CuErSi (P6₃/mmc) was studied in DFT-PBEsol, where its PBEsol orientation-averaged coefficient of linear thermal expansion α at 300 K in the full quasiharmonic approximation equals 8.8 ppm/°C.

Within DFT-PBEsol, Pd₅SrP₃ (Cmcm) is found to have a PBEsol orientation-averaged coefficient of linear thermal expansion α at 300 K in the full quasiharmonic approximation of 13.7 ppm/°C and a magnitude ratio of negative to positive mode contributions to the CTE at 300 K (PBEsol) of 0.0 %.

AlRe₃Sc₂ (P6₃/mmc) was studied in DFT-PBEsol, where its PBEsol orientation-averaged coefficient of linear thermal expansion α at 300 K in the full quasiharmonic approximation equals 6.6 ppm/°C, its magnitude ratio of negative to positive mode contributions to the CTE at 300 K (PBEsol) equals 0.0 % and its mismatch between the PBEsol mean linear thermal expansion coefficient over 300–1000 K and 8 × 10⁻⁶ K⁻¹ equals 1.0 ppm/°C.

Within DFT-PBEsol, BaNb2O6 (Pbam) is found to have a PBEsol orientation-averaged coefficient of linear thermal expansion α at 300 K in the full quasiharmonic approximation of 8.4 ppm/°C, a magnitude ratio of negative to positive mode contributions to the CTE at 300 K (PBEsol) of 8 % and a mean αK_T from 300 to 1000 K (PBEsol) of 3.02 MPa/K.

Within DFT-PBEsol, Ir₃TmB₂ (P6/mmm) is found to have a PBEsol orientation-averaged coefficient of linear thermal expansion α at 300 K in the full quasiharmonic approximation of 9.1 ppm/°C and an absolute ratio of negative- to positive-Grüneisen mode contributions to thermal expansion at 300 K (PBEsol) of 0.0 %.

Within DFT-PBEsol, CaB₂C₂ (I4/mcm) is found to have a PBEsol orientation-averaged coefficient of linear thermal expansion α at 300 K in the full quasiharmonic approximation of 8.1 ppm/°C and a magnitude ratio of negative to positive mode contributions to the CTE at 300 K (PBEsol) of 2 %.

RuC (F-43m) was studied in PBEsol, fully quasi-harmonic, where its PBEsol orientation-averaged coefficient of linear thermal expansion α at 300 K in the full quasiharmonic approximation equals 2.1 ppm/°C.

Within DFT-PBEsol, GaSi2As (P3m1) is found to have a PBEsol orientation-averaged coefficient of linear thermal expansion α at 300 K in the full quasiharmonic approximation of 4.6 ppm/°C and a magnitude ratio of negative to positive mode contributions to the CTE at 300 K (PBEsol) of 19 %.

SmAsO₄ (I4₁/a) was studied in PBEsol, fully quasi-harmonic, where its PBEsol orientation-averaged coefficient of linear thermal expansion α at 300 K in the full quasiharmonic approximation equals 7.2 ppm/°C.

Within DFT-PBEsol, xenotime YPO₄ is found to have a PBEsol orientation-averaged coefficient of linear thermal expansion α at 300 K in the full quasiharmonic approximation of 4.5 ppm/°C and an absolute ratio of negative- to positive-Grüneisen mode contributions to thermal expansion at 300 K (PBEsol) of 13 %. When it is measured, the linear thermal expansion coefficient is 6.2 10⁻⁶/K (zircon, 293 to 1273 K, dilatometer).

Ti4As3 (I-43d) was studied in DFT-PBEsol, where its PBEsol orientation-averaged coefficient of linear thermal expansion α at 300 K in the full quasiharmonic approximation equals 10.8 ppm/°C, its magnitude ratio of negative to positive mode contributions to the CTE at 300 K (PBEsol) equals 0.0 % and its mismatch between the PBEsol mean linear thermal expansion coefficient over 300–1000 K and 8 × 10⁻⁶ K⁻¹ equals 3.2 ppm/°C.

Within DFT-PBEsol, Ti₂MgCN₂ (P3̄m1) is found to have a PBEsol orientation-averaged coefficient of linear thermal expansion α at 300 K in the full quasiharmonic approximation of 8.8 ppm/°C and a magnitude ratio of negative to positive mode contributions to the CTE at 300 K (PBEsol) of 0.0 %.

Er2AlSi2 (Immm) was studied in PBEsol, fully quasi-harmonic, where its PBEsol orientation-averaged coefficient of linear thermal expansion α at 300 K in the full quasiharmonic approximation equals 10.9 ppm/°C.

SnZr₂Sc (Cmcm) was studied in DFT-PBEsol, where its PBEsol orientation-averaged coefficient of linear thermal expansion α at 300 K in the full quasiharmonic approximation equals 10.1 ppm/°C and its magnitude ratio of negative to positive mode contributions to the CTE at 300 K (PBEsol) equals 0.0 %.

Within DFT-PBEsol, DyLi₃Sb₂ (P3̄m1) is found to have a PBEsol orientation-averaged coefficient of linear thermal expansion α at 300 K in the full quasiharmonic approximation of 21.8 ppm/°C and a PBEsol adiabatic pressure derivative of temperature (∂T/∂p)_S at 300 K of 9.7 K/GPa.

Within DFT-PBEsol, Pb₂Tl₄TbNa (I4/mmm) is found to have a PBEsol orientation-averaged coefficient of linear thermal expansion α at 300 K in the full quasiharmonic approximation of 29.9 ppm/°C and a magnitude ratio of negative to positive mode contributions to the CTE at 300 K (PBEsol) of 0.0 %.

Within DFT-PBEsol, EuHfZr2N4 (R3m) is found to have a PBEsol orientation-averaged coefficient of linear thermal expansion α at 300 K in the full quasiharmonic approximation of 7.4 ppm/°C and a magnitude ratio of negative to positive mode contributions to the CTE at 300 K (PBEsol) of 0.0 %.

Rh₄BaSb₁₂ (Im3̄) was studied in DFT-PBEsol, where its PBEsol orientation-averaged coefficient of linear thermal expansion α at 300 K in the full quasiharmonic approximation equals 9.1 ppm/°C and its magnitude ratio of negative to positive mode contributions to the CTE at 300 K (PBEsol) equals 0.0 %.

Within DFT-PBEsol, Bi₅TiCe₃ (P6₃/mcm) is found to have a PBEsol orientation-averaged coefficient of linear thermal expansion α at 300 K in the full quasiharmonic approximation of 15.8 ppm/°C, a magnitude ratio of negative to positive mode contributions to the CTE at 300 K (PBEsol) of 0.0 % and a mean linear CTE mismatch vs 21 × 10⁻⁶/K at 300 K (PBEsol) of 6.5 ppm/°C.

CdSm₂Ge₂ (P4/mbm) was studied in DFT-PBEsol, where its PBEsol orientation-averaged coefficient of linear thermal expansion α at 300 K in the full quasiharmonic approximation equals 14.3 ppm/°C and its magnitude ratio of negative to positive mode contributions to the CTE at 300 K (PBEsol) equals 0.0 %.

Within DFT-PBEsol, MnMoB₂ (Amm2) is found to have a PBEsol orientation-averaged coefficient of linear thermal expansion α at 300 K in the full quasiharmonic approximation of 5.2 ppm/°C and a magnitude ratio of negative to positive mode contributions to the CTE at 300 K (PBEsol) of 0.0 %.

Within DFT-PBEsol, CuSi₄P₃ (Pmm2) is found to have a PBEsol orientation-averaged coefficient of linear thermal expansion α at 300 K in the full quasiharmonic approximation of 4.2 ppm/°C and a magnitude ratio of negative to positive mode contributions to the CTE at 300 K (PBEsol) of 20 %.

Hf3ZrHg5 (I4mm) was studied in DFT-PBEsol, where its PBEsol orientation-averaged coefficient of linear thermal expansion α at 300 K in the full quasiharmonic approximation equals 13.9 ppm/°C and its absolute ratio of negative- to positive-Grüneisen mode contributions to thermal expansion at 300 K (PBEsol) equals 0.0 %.

NaSbTe2 (R-3m) was studied in PBEsol, fully quasi-harmonic, where its PBEsol orientation-averaged coefficient of linear thermal expansion α at 300 K in the full quasiharmonic approximation equals 26.5 ppm/°C.